- PtSi (platinum silicide) (space group #62), MnP prototype, b < a < c setting, pure shear stress on (010) along [100], other strains free to relax: DFT-r2SCAN (remark: in r2SCAN the structure is unstable, or nearly so, even before it's strained; the structure may change to another form before the highest stress) shortest interatomic distance d(Pt–Si) at the highest stress for pairs that were neighbours before straining 2.4 Å, longest Pt-Si distance at maximum stress among pairs that are neighbours in the undeformed lattice 3.88 Å, shortest interatomic distance d(Pt–Pt) at the highest stress for pairs that were neighbours before straining 2.75 Å, max. Pt-Pt interatomic distance at max. stress (zero-strain neighbor list) 3.29 Å, shortest interatomic distance d(Si–Si) at the highest stress for pairs that were neighbours before straining 2.58 Å, max. Si-Si interatomic distance at max. stress (zero-strain neighbor list) 3.21 Å